Simulation summary

With a mean-field microkinetic model on RPBE//rev-vdW-DF2 (worse than guessing on published processes), we obtain for thermal ALD of Ru on Ru(10-11) from Ru(EtCp)(dmpd), then O2, then H2 (doses: 10 Pa for 2 s then 100 Pa for 10 s then 100 Pa for 10 s, with 5 s purges, dmpd: 2,4-dimethylpentadienyl) (remark: this model missed its lab check; the model has no sink for the precursor's carbon, so any that stays limits growth; saturation is unsure, as dense layers rebuild the surface; etching; that may be false, as this functional puts deposition too far uphill) a net Ru growth per cycle (300 °C) of -0.22 atoms/nm².